a-InGaZnO (In:Ga:Zn = 1:3:6), O atom (bonded to 1 Ga and 2 Zn; 2.13 Å from the defect) at an O vacancy (charge +2; the missing O was bonded to 2 Ga and 2 Zn; nearest metals Zn at 2.1 Å, Ga at 2.5 Å, Zn at 2.5 Å, Ga at 3.3 Å and Ga at 3.3 Å) by LAK on r2SCAN geometries (remark: such values missed their lab check; a learned potential made the glass; includes a lasting rearrangement of the glass) -> ¹⁷O quadrupolar coupling constant C_Q -3.69 MHz
non-crystalline Ni45Al30O25, melt-quenched, collinear FM starting moments, without lattice vibrations by LDA + Kubo-Greenwood on PBEsol geometries (remark: the same calculation in PBEsol missed its lab check on glasses; its elements have begun to separate, so it may depend on the cell's size; a learned potential made the glass) -> channel-resolved ρ0, spin parallel to the initial moments 440 μΩ·cm, ρ_res of the spin channel opposite to the starting moments alone 470 μΩ·cm
amorphous Ga2O3, O atom (of a hydroxyl; neighbours Ga at 1.99 Å (which has 5 O), Ga at 2.04 Å (5 O), Ga at 2.04 Å (5 O); H at 1.011 Å; 1.01 Å from the defect) at interstitial H (charge -1; as a hydroxyl; nearest metals Ga at 2.4 Å, Ga at 2.5 Å, Ga at 2.6 Å, Ga at 2.6 Å and Ga at 2.9 Å) by HSE06 ΔSCF on r2SCAN geometries (remark: a learned potential made the glass; metals trap two of the electrons; includes a lasting rearrangement of the glass; without the cell's charged background, about 0.2 eV higher per unit of positive charge) -> ΔBE(O 1s) relative to the O mean in the defect-free film 0.14 eV
Sb substituting for Si at the coincidence NiSi2–TiN interface (Si-terminated NiSi2(111), N-terminated TiN(111)), areal solute density 1/0.88 nm⁻², commensurate 7:12 surface cells, θ = 10.9°, ε(TiN) = -2.8%, -2.8% by RPBE (remark: the same calculation in r2SCAN missed its lab check; an idealized interface, with no sites tried inside the TiN; the fracture surfaces are metastable; the conductor would break within itself first) -> effect of solute on work of separation, per solute atom, Rice-Wang (positive = cohesion-enhancing, negative = embrittling), NiSi2-side fracture surface carrying the solute -1.70 eV
initially bare Rh(100), after adsorbing 13.9 S per nm², removal of one surface atom as Rh(g), 1.15 nm² cell by RPBE//r2SCAN+rVV10 (remark: not checked against measurements; a rebuilt layer, which a real surface needn't reach; an upper bound; r2SCAN+rVV10's magnetism here may be an artefact) -> energy cost of removal at the easiest site found, with any ligands abstracted from the surface 5.20 eV
monoclinic HfO2 (space group P21/c), Si on Hf's site next to Ti on Hf's site, charge -1, spin 1/2, about C1 symmetry, nucleus: Ti with 7 O at 2.01 to 2.33 Å and 1 Si at 2.83 Å, part of the defect and with the most spin by DFT-HSE06 -> spin density integrated over the atom's Voronoi cell 0.905 electrons, site-projected net spin of s character (PAW sphere) 0.005 electrons, site-projected net spin of p character (PAW sphere) 0.007 electrons, d-orbital spin population in the atom's PAW sphere 0.870 electrons
non-polar orthorhombic (Pbcn) Hf0.5Zr0.5O2 with N on 1.56% of the anion sites and F on 1.56% of the anion sites, stress-free, one quasi-random Hf16Zr16O62NF cell by DFT-r2SCAN (remark: not checked against measurements) -> relative energy (polar Pca2_1 phase = 0) 54.9 meV per formula unit
rock-salt magnesium oxide, O vacancy next to an Al atom occupying a Mg lattice site, charge +1, atom: Al with 5 O at 1.94 to 1.98 Å, part of the defect by DFT-r2SCAN -> net Bader charge on Al in the ground state 1.17 e